Calculated properties

Task: estimate the r2SCAN result for the Be_C–Be_C center in C [Fd-3m, no. 227] (most stable geometry for each charge state).
Answer: min eig(Pij), elastic dipole tensor, q = -1, EF − E_VBM = 0 (positive for expansion) 4.0 eV, second-largest principal value of the elastic dipole tensor Pij at q = -1 with the Fermi level at the valence band edge (positive sign for expansion) 24.1 eV and elastic dipole tensor, max. principal value (q = -1, EF at VBM, > 0 for expansion) 32.4 eV

Q: What does HSE06 give for Hf on Al's site next to N on O's site in theta-Al2O3 [C2/m] (in its lowest form at each charge) (remark: not checked against measurements)?
A: The min eig(Pij), elastic dipole tensor, q = -2, EF − E_VBM = 0 (positive for expansion) is 17.1 eV, the second-largest principal value of the elastic dipole tensor Pij at q = -2 with the Fermi level at the valence band edge (positive sign for expansion) is 20.9 eV and the elastic dipole tensor, max. principal value (q = -2, EF at VBM, > 0 for expansion) is 23.3 eV.

Q: What does r2SCAN give for vanadium at the silicon position in sinoite (Si2N2O) (most stable geometry for each charge state) (remark: the supercell may bias an open shell's anisotropy; not checked against measurements)?
A: The lowest eigenvalue of the elastic dipole tensor in charge state 0 (positive for lattice expansion) is 2.4 eV, the second-largest principal component of the elastic dipole tensor for charge state 0 (positive if the defect expands the lattice) is 6.8 eV and the P1 in the 0 charge state (elastic dipole principal values ordered P1 ≥ P2 ≥ P3, positive for dilatation of the crystal) is 8.6 eV.

Task: estimate the HSE06 result for Al on Si's site next to Te on Si's site in diamond cubic Si [Fd-3m] (in its lowest form at each charge).
Answer: lowest eigenvalue of the elastic dipole tensor in charge state 0 (positive for lattice expansion) 6.1 eV, second-largest principal component of the elastic dipole tensor for charge state 0 (positive if the defect expands the lattice) 11.5 eV and P1 in the 0 charge state (elastic dipole principal values ordered P1 ≥ P2 ≥ P3, positive for dilatation of the crystal) 11.5 eV

Task: estimate the PBEsol result for Be on B's site next to a vacancy of B in BN [F-43m] (in the lowest form on its migration path) (remark: the pair may not be bound; not checked against measurements).
Answer: min eig(Pij), elastic dipole tensor, q = -4, EF − E_VBM = 0 (positive for expansion) 16.5 eV, second-largest principal value of the elastic dipole tensor Pij at q = -4 with the Fermi level at the valence band edge (positive sign for expansion) 16.8 eV and elastic dipole tensor, max. principal value (q = -4, EF at VBM, > 0 for expansion) 17.0 eV

Task: estimate the HSE06 result for the Lu_Hf–S_O center in baddeleyite-type HfO2 (most stable geometry for each charge state) (remark: not checked against measurements).
Answer: min eig(Pij), elastic dipole tensor, q = +3, EF − E_VBM = 0 (positive for expansion) 9.1 eV, second-largest principal value of the elastic dipole tensor Pij at q = +3 with the Fermi level at the valence band edge (positive sign for expansion) 21.9 eV and elastic dipole tensor, max. principal value (q = +3, EF at VBM, > 0 for expansion) 23.0 eV

Q: What does r2SCAN give for B on Al's site next to Hf on Al's site in wurtzite AlN [P63mc] (in its lowest form at each charge) (remark: not checked against measurements)?
A: The min eig(Pij), elastic dipole tensor, q = +1, EF − E_VBM = 0 (positive for expansion) is -5.6 eV, the second-largest principal value of the elastic dipole tensor Pij at q = +1 with the Fermi level at the valence band edge (positive sign for expansion) is -3.8 eV and the elastic dipole tensor, max. principal value (q = +1, EF at VBM, > 0 for expansion) is -0.2 eV.

Q: What does r2SCAN give for the Si_N–Si_N center in β-Si3N4 (most stable geometry for each charge state) (remark: not checked against measurements)?
A: The min eig(Pij), elastic dipole tensor, q = -2, EF − E_VBM = 0 (positive for expansion) is 9.8 eV, the second-largest principal value of the elastic dipole tensor Pij at q = -2 with the Fermi level at the valence band edge (positive sign for expansion) is 42.1 eV and the elastic dipole tensor, max. principal value (q = -2, EF at VBM, > 0 for expansion) is 57.3 eV.

Q: What does HSE06 give for Sb_Ga in CuAu-type InGaAs2 (chemically ordered alloy, most stable configuration at every charge state) (remark: not checked against measurements)?
A: The min eig(Pij), elastic dipole tensor, q = +1, EF − E_VBM = 0 (positive for expansion) is 5.6 eV, the second-largest principal value of the elastic dipole tensor Pij at q = +1 with the Fermi level at the valence band edge (positive sign for expansion) is 9.0 eV and the elastic dipole tensor, max. principal value (q = +1, EF at VBM, > 0 for expansion) is 9.0 eV.

Task: estimate the PBEsol result for interstitial S in cubic Y2O3 [Ia-3] (in the lowest form on its migration path) (remark: not checked against measurements).
Answer: min eig(Pij), elastic dipole tensor, q = +2, EF − E_VBM = 0 (positive for expansion) 7.5 eV, second-largest principal value of the elastic dipole tensor Pij at q = +2 with the Fermi level at the valence band edge (positive sign for expansion) 16.5 eV and elastic dipole tensor, max. principal value (q = +2, EF at VBM, > 0 for expansion) 17.9 eV

Task: estimate the HSE06 result for the Si_Hf–W_Hf center in HfZrO4 [Pc, no. 7] (chemically ordered alloy, most stable configuration at every charge state) (remark: not checked against measurements).
Answer: min eig(Pij), elastic dipole tensor, q = +2, EF − E_VBM = 0 (positive for expansion) -20.0 eV, second-largest principal value of the elastic dipole tensor Pij at q = +2 with the Fermi level at the valence band edge (positive sign for expansion) -7.4 eV and elastic dipole tensor, max. principal value (q = +2, EF at VBM, > 0 for expansion) 7.5 eV

Task: estimate the HSE06 result for the Mg_Ga–Te_As center in zinc-blende GaAs [F-43m, no. 216] (most stable geometry for each charge state).
Answer: lowest eigenvalue of the elastic dipole tensor in charge state 0 (positive for lattice expansion) 7.0 eV, second-largest principal component of the elastic dipole tensor for charge state 0 (positive if the defect expands the lattice) 9.1 eV and P1 in the 0 charge state (elastic dipole principal values ordered P1 ≥ P2 ≥ P3, positive for dilatation of the crystal) 9.1 eV

Q: What does r2SCAN give for the La_Zr–Ta_Zr center in m-ZrO2 (most stable geometry for each charge state) (remark: the supercell may bias an open shell's anisotropy; not checked against measurements)?
A: The min eig(Pij), elastic dipole tensor, q = -1, EF − E_VBM = 0 (positive for expansion) is 8.4 eV, the second-largest principal value of the elastic dipole tensor Pij at q = -1 with the Fermi level at the valence band edge (positive sign for expansion) is 13.5 eV and the elastic dipole tensor, max. principal value (q = -1, EF at VBM, > 0 for expansion) is 18.1 eV.

Q: What does r2SCAN give for the N_O–H_i center in quartz-type GeO2 (most stable geometry for each charge state) (remark: the supercell may bias an open shell's anisotropy; not checked against measurements)?
A: The min eig(Pij), elastic dipole tensor, q = +1, EF − E_VBM = 0 (positive for expansion) is -1.4 eV, the second-largest principal value of the elastic dipole tensor Pij at q = +1 with the Fermi level at the valence band edge (positive sign for expansion) is 0.8 eV and the elastic dipole tensor, max. principal value (q = +1, EF at VBM, > 0 for expansion) is 2.4 eV.

Q: What does DD-r2SCAN give for S on Ge's site next to Sn on Ge's site in diamond-cubic Ge [Fd-3m] (in its lowest form at each charge)?
A: The min eig(Pij), elastic dipole tensor, q = +1, EF − E_VBM = 0 (positive for expansion) is 4.5 eV, the second-largest principal value of the elastic dipole tensor Pij at q = +1 with the Fermi level at the valence band edge (positive sign for expansion) is 8.7 eV and the elastic dipole tensor, max. principal value (q = +1, EF at VBM, > 0 for expansion) is 8.7 eV.

Q: What does HSEsol give for the Ga_Si–Sc_Si center in 4H-SiC (most stable geometry for each charge state) (remark: not checked against measurements)?
A: The min eig(Pij), elastic dipole tensor, q = -1, EF − E_VBM = 0 (positive for expansion) is 15.4 eV, the second-largest principal value of the elastic dipole tensor Pij at q = -1 with the Fermi level at the valence band edge (positive sign for expansion) is 20.8 eV and the elastic dipole tensor, max. principal value (q = -1, EF at VBM, > 0 for expansion) is 21.6 eV.

Q: What does HSEsol give for the Ga_Si–H_i center in α-quartz SiO2 (most stable geometry for each charge state) (remark: the pair may not be bound; not checked against measurements)?
A: The min eig(Pij), elastic dipole tensor, q = -2, EF − E_VBM = 0 (positive for expansion) is 1.1 eV, the second-largest principal value of the elastic dipole tensor Pij at q = -2 with the Fermi level at the valence band edge (positive sign for expansion) is 3.9 eV and the elastic dipole tensor, max. principal value (q = -2, EF at VBM, > 0 for expansion) is 7.0 eV.

Task: estimate the PBEsol result for Mo_i in ZrSiO4 [I41/amd, no. 141] (in the lowest-energy configuration along its migration path) (remark: the supercell may bias an open shell's anisotropy; not checked against measurements).
Answer: min eig(Pij), elastic dipole tensor, q = +2, EF − E_VBM = 0 (positive for expansion) 11.3 eV, second-largest principal value of the elastic dipole tensor Pij at q = +2 with the Fermi level at the valence band edge (positive sign for expansion) 11.9 eV and elastic dipole tensor, max. principal value (q = +2, EF at VBM, > 0 for expansion) 23.5 eV

Q: What does HSE06 give for the Ca_Ga–Be_i center in wurtzite GaN (most stable geometry for each charge state) (remark: not checked against measurements)?
A: The min eig(Pij), elastic dipole tensor, q = +1, EF − E_VBM = 0 (positive for expansion) is 18.7 eV, the second-largest principal value of the elastic dipole tensor Pij at q = +1 with the Fermi level at the valence band edge (positive sign for expansion) is 19.1 eV and the elastic dipole tensor, max. principal value (q = +1, EF at VBM, > 0 for expansion) is 24.6 eV.

Task: estimate the HSEsol result for Ga_In in cubic In2O3 (most stable geometry for each charge state) (remark: not checked against measurements).
Answer: lowest eigenvalue of the elastic dipole tensor in charge state 0 (positive for lattice expansion) -10.0 eV, second-largest principal component of the elastic dipole tensor for charge state 0 (positive if the defect expands the lattice) -10.0 eV and P1 in the 0 charge state (elastic dipole principal values ordered P1 ≥ P2 ≥ P3, positive for dilatation of the crystal) -7.9 eV

Q: What does r2SCAN give for the Cd_Ga–Te_P center in zinc-blende GaP (most stable geometry for each charge state) (remark: not checked against measurements)?
A: The lowest eigenvalue of the elastic dipole tensor in charge state 0 (positive for lattice expansion) is 11.4 eV, the second-largest principal component of the elastic dipole tensor for charge state 0 (positive if the defect expands the lattice) is 13.8 eV and the P1 in the 0 charge state (elastic dipole principal values ordered P1 ≥ P2 ≥ P3, positive for dilatation of the crystal) is 13.8 eV.

Q: What does HSE06 give for Al on Mg's site next to a vacancy of Mg in MgO [Fm-3m] (in its lowest form at each charge) (remark: not checked against measurements)?
A: The min eig(Pij), elastic dipole tensor, q = -1, EF − E_VBM = 0 (positive for expansion) is -4.0 eV, the second-largest principal value of the elastic dipole tensor Pij at q = -1 with the Fermi level at the valence band edge (positive sign for expansion) is -1.6 eV and the elastic dipole tensor, max. principal value (q = -1, EF at VBM, > 0 for expansion) is -1.2 eV.

Task: estimate the HSE06 result for the Be_Ga–Ge_Ga center in monoclinic Ga2O3 (most stable geometry for each charge state) (remark: not checked against measurements).
Answer: lowest eigenvalue of the elastic dipole tensor in charge state 0 (positive for lattice expansion) -11.8 eV, second-largest principal component of the elastic dipole tensor for charge state 0 (positive if the defect expands the lattice) -11.2 eV and P1 in the 0 charge state (elastic dipole principal values ordered P1 ≥ P2 ≥ P3, positive for dilatation of the crystal) -7.9 eV

Task: estimate the r2SCAN result for Zr_i in HfSiO4 [I41/amd, no. 141] (in the lowest-energy configuration along its migration path) (remark: not checked against measurements).
Answer: min eig(Pij), elastic dipole tensor, q = +2, EF − E_VBM = 0 (positive for expansion) 8.3 eV, second-largest principal value of the elastic dipole tensor Pij at q = +2 with the Fermi level at the valence band edge (positive sign for expansion) 23.4 eV and elastic dipole tensor, max. principal value (q = +2, EF at VBM, > 0 for expansion) 32.8 eV